Q: What does r²SCAN give for a Σ3(112) GB in Cu with S segregated to the large-volume substitutional site?
A: The excess volume is 1.16 Å and the specific resistance is 0.919 fΩ m².

Task: estimate the r²SCAN result for the Mo Σ17(530) GB with O substituted for Mo at the loose site.
Answer: excess volume 0.592 Å and specific resistance 1.028 fΩ m²